compound & system & functional & remark & IR intensity per cell with the field normal to the surface [km/mol] \\
\hline
Si(111), with one H on each top Si atom & band of the rock of CH3 bonded to N (mixed with the rock of CH3 bonded to C; the higher in wavenumber of 2 such; 3 modes per cell) at the reacting site after the step Si-H* + Hf(NEtMe)4 → Si-Hf(NEtMe)3* + HNEtMe, 1.2 nm² cell & PBEsol & not checked against measurements; the product may have lower forms & 19 \\
hydroxylated (-111)-oriented monoclinic HfO$_{2}$ surface with 2.3 × 10¹⁴ terminal and 2.3 × 10¹⁴ bridging OH per cm² & band of the bend of OH bonded to two Hf (mixed with the Hf-O stretch of OH bonded to two Hf; the 4th highest in wavenumber of 5 such; one mode per cell) at the reacting site after the step O-H* + HfCl4 → O-HfCl3* + HCl, 1.3 nm² cell & rev-vdW-DF2 & not checked against measurements; the product may have lower forms; less sure, as it couples to atoms that were held & 0.2 \\